Computed values

We ran DD-RSH-CAM on the Zr_Sn defect in rutile tin(IV) oxide (remark: this charge state isn't settled) and found that its Zr–O nearest-neighbour bond length for charge +2 is 1.96 angstrom, its displacement of Zr from the lattice site in charge state +2 is 0.36 angstrom, its Zr–O nearest-neighbour bond length for charge +1 is 1.98 angstrom and its displacement of Zr from the lattice site in charge state +1 is 0.21 angstrom.
We ran r²SCAN on the Zr_Li defect in rhombohedral lithium metaniobate (space group #161) and found that its Zr–O nearest-neighbour bond length for charge +3 is 2.03 angstrom and its displacement of Zr from the lattice site in charge state +3 is 0.12 angstrom.
When the Zr_Te defect in alpha-tellurium(IV) oxide (space group #92) is calculated with DD-RSH-CAM (remark: this charge state isn't settled), the Zr–O nearest-neighbour bond length for charge +4 is 2.05 angstrom, the displacement of Zr from the lattice site in charge state +4 is 0.94 angstrom, the Zr–O nearest-neighbour bond length for charge +3 is 2.05 angstrom, the displacement of Zr from the lattice site in charge state +3 is 0.94 angstrom, the Zr–O nearest-neighbour bond length for charge 0 is 1.91 angstrom and the displacement of Zr from the lattice site in charge state 0 is 0.00 angstrom.
We ran DD-RSH-CAM on Zr on Ti's site in rutile TiO2 (space group P42/mnm) (remark: this charge state isn't settled) and found that its Zr–O nearest-neighbour bond length for charge +2 is 1.96 angstrom, its displacement of Zr from the lattice site in charge state +2 is 0.46 angstrom, its Zr–O nearest-neighbour bond length for charge 0 is 2.06 angstrom and its displacement of Zr from the lattice site in charge state 0 is 0.01 angstrom.
When Zr on Be's site in wurtzite BeO (space group P63mc) is calculated with HSE06, the Zr–O nearest-neighbour bond length for charge -1 is 2.03 angstrom, the displacement of Zr from the lattice site in charge state -1 is 0.51 angstrom, the Zr–O nearest-neighbour bond length for charge -2 is 2.05 angstrom, the displacement of Zr from the lattice site in charge state -2 is 0.54 angstrom, the Zr–O nearest-neighbour bond length for charge -4 is 2.02 angstrom and the displacement of Zr from the lattice site in charge state -4 is 0.38 angstrom.
We ran DD-RSH-CAM on the Zr_Ga defect in beta-gallium sesquioxide (space group #12) (at the 4i position with 6 O nearest neighbours at 2.00 Å on average) and found that its Zr–O nearest-neighbour bond length for charge +1 is 2.01 angstrom and its displacement of Zr from the lattice site in charge state +1 is 0.07 angstrom.
When the Zr_Ti defect in tetragonal barium metatitanate (space group #99) is calculated with HSE06 (remark: the perfect host is probably unstable at 0 K; this charge state isn't settled), the Zr–O nearest-neighbour bond length for charge +1 is 2.01 angstrom, the displacement of Zr from the lattice site in charge state +1 is 0.08 angstrom, the Zr–O nearest-neighbour bond length for charge 0 is 2.01 angstrom and the displacement of Zr from the lattice site in charge state 0 is 0.07 angstrom.
When Zr on Dy's site in Dy2O3 (space group Ia-3) (on the 8a site with 6 O neighbours at a mean 2.28 Å) is calculated with DD-RSH-CAM, the Zr–O nearest-neighbour bond length for charge +1 is 2.11 angstrom, the displacement of Zr from the lattice site in charge state +1 is 0.00 angstrom, the Zr–O nearest-neighbour bond length for charge 0 is 2.14 angstrom, the displacement of Zr from the lattice site in charge state 0 is 0.17 angstrom, the Zr–O nearest-neighbour bond length for charge -1 is 2.11 angstrom and the displacement of Zr from the lattice site in charge state -1 is 0.31 angstrom.